Crystal; Space group; Functional; Electron effective mass [electron masses]
Ruddlesden–Popper Li₂Nb₂O₇Sr; I4/mmm; PBE; 0.43